When the gas-phase conversion of WBr3I2 to WBr2I3 via protonolysis by HI with release of HBr is calculated with r2SCAN-D4//ωB97X-D3(BJ) (remark: the same calculation in ωB97M-V missed its lab check on activation energies; the saddle lies below the separated products; strong spin-orbit coupling is left out), the H(TS) − H(separated reactants) at 298 K on the doublet (S = 1/2) surface is 6.8 kJ/mol. When the gas-phase reaction MoCp2 + B(OH)(OSiH3)2 → MoH(OB(OSiH3)2)Cp2 (second reactant: a molecular model of boron's hydroxyl; surface modeled: silica) is calculated with PBE0-D3(BJ)//ωB97X-D3(BJ) (remark: not checked against measurements), the Δ‡H at 298 K (singlet PES, referenced to separated reactants) is 37.2 kJ/mol. We ran ωB97M-V//ωB97X-D3(BJ) on the gas-phase insertion MoCp2Cl2 + SiH2 → Mo(SiH2Cl)Cp2Cl (remark: this method missed its lab check on activation energies; spin-contaminated) and found that its Δ‡H at 298 K (singlet PES, referenced to separated reactants) is -25.1 kJ/mol. We ran PW6B95-D3(BJ)//ωB97X-D3(BJ) on the gas-phase conversion of Ti(OH)F3 to Ti(OH)2F2 via protonolysis by H2O with release of HF (remark: the same calculation in ωB97M-V missed its lab check on activation energies; the saddle lies below the separated products) and found that its Δ‡H at 298 K (singlet PES, referenced to separated reactants) is 35.1 kJ/mol. When CoCl2 + SiHCl3 → Co(SiCl3)Cl + HCl (silylation, gas phase) is calculated with r2SCAN-D4//ωB97X-D3(BJ) (remark: not checked against measurements; the saddle lies below the separated products), the ΔH_act at 298 K (quartet PES, separated reactants as zero) is 96.0 kJ/mol. When the gas-phase conversion of SiClI2CH3 to SiClI3 via protonolysis by HI with release of CH4 is calculated with r2SCAN-D4//ωB97X-D3(BJ) (remark: the same calculation in ωB97M-V missed its lab check on activation energies), the Δ‡H at 298 K (singlet PES, referenced to separated reactants) is 196.6 kJ/mol. When the gas-phase abstraction SiF4 + SiCl3 → SiF3 + SiCl3F is calculated with PBE0-D3(BJ)//ωB97X-D3(BJ) (remark: the same calculation in ωB97M-V missed its lab check on activation energies), the H(TS) − H(separated reactants) at 298 K on the doublet (S = 1/2) surface is 118.7 kJ/mol. When the gas-phase conversion of Ti(CH3)Cl3 to Ti(CH3O)Cl3 via protonolysis by CH3OH with release of CH4 is calculated with CCSD(T)//ωB97X-D3(BJ) (remark: the same calculation in ωB97M-V missed its lab check on activation energies; its basis overbinds saddles with such heavy atoms, so the barrier is probably too low), the Δ‡H at 298 K (singlet PES, referenced to separated reactants) is 32.8 kJ/mol.